Simulation summary

the aqueous cleavage of the Si-O bond of Si(OH)3-OSiH3 (a cluster model of SiO2) by water, 1 further explicit water, in pure water, associative path / r2SCAN-D4/SMD//B3LYP-D4 (remark: this method missed its lab check; the change with temperature is unreliable) / log10 of the reaction rate per bond in 1/s from the Eyring equation for pure water at 80 °C: -3.4 / log10 of the reaction rate per bond in 1/s from the Eyring equation for pure water at 160 °C: -2.1
gas-phase dissociative attachment (e + In(SiH₃)₃ → SiH₃ + In(SiH₃)₂⁻) / CCSD(T)//ωB97X-D3(BJ) (remark: not checked against measurements) / thermochemical reaction threshold ΔE(0 K): 0.54 eV
the reaction CH3CH(C)CH3* → CH3C(C)CH3* + H* on Al/Ni-terminated NiAl(110) / RPBE//rev-vdW-DF2 / activation energy (E_a) relative to the adsorbed reactant state: 0.90 eV
one Hf atom replacing one Si atom 1.5 Å under the Si-terminated (011) face of IrSi, lattice parameters b < a < c / r2SCAN+rVV10 on rescaled rev-vdW-DF2 geometries (remark: the same calculation in rev-vdW-DF2 missed its lab check on pure metals; a whole plane shifted sideways, so it may depend on the slab's size) / reaction energy ΔE for host + Hf(s) → Hf-substituted host + Si(s): 0.52 eV
bare Mo(110), Cl atom (in Cl2Ti; bonded to Ti, and to Mo of the surface) of the adsorbed product of the step TiCl3* → TiCl2* + Cl* (earlier: TiCl4 dissociates at its bond to Cl), coverage 0.89 per nm² / RPBE ΔSCF on r2SCAN+rVV10 geometries (remark: not checked against measurements; the product may have lower forms) / Cl 2p3/2 core-electron binding energy shift (ΔCEBE) relative to Cl bound to Ti in an isolated TiCl₄ molecule once the adsorbate-free substrate's work function is added: -2.48 eV
Si₀.₅Ge₀.₅(100)-2×1 with one H saturating the dangling bond of each dimer atom, etch step (*Ge)2(*GeH)SiH + HF(g) → (*Ge)(*GeH)SiHF + *GeH (HF breaking the Si-Ge back bond), central Si with r(Si–H) = 1.49 Å and r(Si–Ge) = 2.38, 2.39, 2.45 Å before reaction, scissile bond 2.39 Å, A_cell = 1.22 nm² / HSE06-D3(BJ)//r2SCAN+rVV10 (remark: r2SCAN+rVV10 missed its lab check on barriers; one random arrangement of the alloy) / energy barrier from the adsorbed reactants to the transition state: 1.70 eV / transition-state energy minus the sum of the isolated reactant energies: 1.51 eV / reverse barrier: 1.82 eV / overall energy barrier (largest rise from any state to a later one): 1.70 eV
vapor-phase conversion of WF₆ and AlH₃ into WHF₅ and AlH₂F by exchange of ligands / PBE0-D3(BJ)//ωB97X-D3(BJ) (remark: not checked against measurements) / singlet TS enthalpy at 298 K with respect to the isolated reactants (step 1 of 2): 1.7 kJ mol⁻¹
a 3-atom Ni cluster on monolayer WSe2, lowest form found, unreacted with the surface / rev-vdW-DF2 (remark: the same calculation in r2SCAN+rVV10 missed its lab check; rests on an intact structure that is metastable against reacting with the surface; the flat form isn't level) / E_b = [n E_adatom/slab − E_cluster/slab − (n − 1) E_slab]/n: 0.12 eV / energy per atom relative to the bulk metal: 1.97 eV